PBEsol+U+V (U and V by linear response) gives inverse spinel nickel ferrite in Imma (element: Fe) a largest atomic magnetic moment from PBEsol+U+V of 3.90 μB.